We ran one-shot HSE06 on r²SCAN+rVV10 orbitals and geometries on a free-standing (001) film of 6 cation layers cut from polar orthorhombic (Pca21) HfO2 (polar axis c, at +1.5% biaxial strain, with 1 × (OH⁻ added on the positive face and H⁺ added on the negative face) per 27 Å² cell) (remark: not checked against measurements) and found that its surface energy (mean of both faces, relative to the equally strained crystal and free H2O at 0 K) is 1.3 J/m2, its energy relative to the bulk monoclinic (P21/c) phase without strain and free H2O at 0 K is 447.0 meV per cation and its energy of the equally strained crystal that it was cut from relative to the bulk monoclinic (P21/c) phase without strain is 91.8 meV per cation.

We ran r²SCAN+rVV10 on rescaled PBEsol geometries on the (2 $\bar{1}$ 1) face of NiAl (space group Pm$\bar{3}$m) (unreconstructed, vicinal to Al-ended (100), third lowest-energy edge termination in PBEsol at midway chemical potentials, whose least coordinated atom is Al with 4 neighbours, with 1 more Al atom per period than the crystal and its terraces would have) (remark: not checked against measurements) and found that its surface energy (chemical potentials midway between the pure elements' limits) is 3.1 J/m2.

We ran r²SCAN on r²SCAN+rVV10 geometries on a free-standing (100) film of 6 cation layers cut from polar orthorhombic (Pca21) ZrO2 (polar axis c, with 1 HF taken up on each face per 26 Å² cell) (remark: not checked against measurements) and found that its surface energy (mean of both faces, relative to the crystal and free HF at 0 K) is 0.1 J/m2, its energy relative to the bulk monoclinic (P21/c) phase and free HF at 0 K is 64.4 meV per cation, its energy of the crystal that it was cut from relative to the bulk monoclinic (P21/c) phase is 50.0 meV per cation and its energy change from the bare film (per HF taken up, negative if favorable) is -2.331 eV.

We ran PBEsol on r²SCAN+rVV10 geometries on a free-standing Hf$_{0.5}$Zr$_{0.5}$O$_{2}$ slab (parent phase: polar orthorhombic Pca21, orientation: (001), cation layers: 4) ([001] polar axis, Hf and Zr on alternating atomic planes, adsorption of 2 H$_{2}$O per face plus transfer of 1 H⁺ from the positive to the negative face in each 26 Å² cell) (remark: not checked against measurements) and found that its surface energy (mean of both faces, relative to the crystal and free H2O at 0 K) is -0.3 J/m2, its energy relative to the bulk monoclinic (P21/c) phase and free H2O at 0 K is -65.0 meV per cation and its energy of the crystal that it was cut from relative to the bulk monoclinic (P21/c) phase is 55.8 meV per cation.